First-principles data

At the SOGGA level, the (11-20) surface of Au4LaBa [P6/mmm] (film thickness 9.5 Å) shows a DOS near EF (about ±0.2 eV) of 0.532 states/eV per atom.